When polar orthorhombic (Pca21) ZrO2 with Ge on 6.25% of the cation sites and uncompensated vacancies on 3.12% of the O sites (stress-free, one quasi-random Zr30Ge2O62 cell) is calculated with r2SCAN+rVV10, the mean Born dynamical charge of Ge is 2.86 e, the mean Born dynamical charge of Zr is 5.38 e and the mean Born dynamical charge of O is -2.69 e.